First-principles data

Crystal  Symmetry  System  Method  Remark  Result
HfZrCu2Sn4  P4mm  neutral Cu interstitial, 32-atom cell  PBEsol  -  density of states within about 0.4 eV of the Fermi energy 0.386 states/eV per atom
MnPtCuAl  F-43m  -  PBEsol  -  volume per atom 13.5 A^3/atom
MnGa  R-3m  Re at the Mn position (site 1 of 3), 1 of 13 replaced  HSE06  doubtful: it includes the strain energy of another functional's geometry  ΔE_sub -0.79 eV
NaLiSeO4  I-4  -  PBEsol0  -  calculated widest band gap in the vicinity of the Fermi level 6.867 eV; calculated occupied-unoccupied gap 6.867 eV
Sc6Zn2CS  C2/m  -  vdW-DF3-opt2  -  volume per atom 18.6 A^3/atom
LiC2HO2 (110) surface  P-1  8.9 Å thick film  r2SCAN  -  calculated electronic band gap 3.29 eV
Ba2SiSe5  Cm  neutral Se vacancy defect (site 3 of 4), relative to the pure elements, supercell of 32 atoms  HSE06  doubtful: it includes the strain energy of another functional's geometry  formation energy 0.16 eV
LaYS2  R-3m  neutral S vacancy, 28-atom cell  PBEsol  -  density of states within about 0.4 eV of the Fermi energy 0.504 states/eV per atom
Ag4In4Se3S5  P1  -  PBEsol  doubtful: the gap is so narrow that the bands may be inverted  m_e* 0.05 mₑ
La2AlSi (010) surface  Amm2  11.2 Å thick film  PBEsol+SOC  -  E_vac − E_F 3.13 eV
Cd5ZnS3Se3  P3m1  neutral Cd vacancy defect (site 2 of 5), 36-site supercell  r2SCAN  -  average outward movement of the atoms coordinating the defect site -0.214 Å; maximum atomic displacement in the host lattice 0.225 Å
Sr2HfS4 (100) surface  Pbam  7.3 Å thick film  rev-vdW-DF2  -  calculated E_g^dir 1.222 eV
Bi2O2Se  C2/c  (001) surface, 8.6 Å film  HISS  -  E_vac − E_CBM 3.64 eV
In2GaP2Sb  I-4m2  Cd at the In position, 1 of 10 replaced  LDA  doubtful: it includes the strain energy of another functional's geometry  ΔE_sub 0.39 eV
BaCaSi (010) surface  Pnma  5.0 Å thick film  r2SCAN  -  surface energy γ 0.50 J/m2
BaSr2SnN  P2/m  Y at the Ba position, 1 of 6 replaced  PBEsol  -  unit cell dimension a 5.194 Å; lattice constant b 5.194 Å; unit-cell edge length c 5.279 Å; doped-site bond distance d_avg, averaged over the 2 nearest neighbours 2.278 Å; volume change per atom -1.852 %